{"compound": "θ-Al2O3", "space_group": "C2/m", "system": "interstitial H next to interstitial H, charge -1, spin 1/2, about C1 symmetry, nucleus: H with 2 Al at 1.62 to 1.63 Å, part of the defect, 2.18 Å from the atom with the most spin", "method": "DD-PBE0 on HSE06 geometries", "remark": "this charge is never the stable one", "isotropic ¹H hyperfine coupling a [MHz]": -0.01, "axial ¹H hyperfine coupling b (A∥ = a + 2b) [MHz]": 4.05, "net spin on the atom (in its Voronoi cell) [electrons]": -0.001}